First-principles data

Compound	Symmetry	Functional	Bulk modulus K [GPa]
Hf<sub>9</sub>Ta<sub>7</sub>N<sub>24</sub>	Pm, #6	r²SCAN	283
K<sub>2</sub>PtTe<sub>3</sub>	C2/m, #12	r2SCAN+rVV10	31
Ca<sub>3</sub>LaAs<sub>3</sub>	R3c, #161	r2SCAN+rVV10	52
GeWO<sub>4</sub>	P2<sub>1</sub>3, #198	r²SCAN	13
BaIr<sub>2</sub>In<sub>9</sub>	P6/mmm, #191	r²SCAN	69
Hf<sub>6</sub>ON<sub>2</sub>	P-31m, #162	r²SCAN	189
Zn<sub>3</sub>Ga<sub>6</sub>AlGe<sub>3</sub>N<sub>13</sub>	P6<sub>3</sub>, #173	r²SCAN	188
Tc5CoGe2	Amm2	r²SCAN	240
MnTi<sub>6</sub>C<sub>3</sub>O<sub>6</sub>	P-31m, #162	r²SCAN	146
LaBiO<sub>4</sub>	C2/c, #15	r²SCAN	122
In2Te2Se	Cc	r2SCAN+rVV10	24
Rb<sub>2</sub>ZnZrSeS<sub>3</sub>	Cm, #8	r²SCAN	42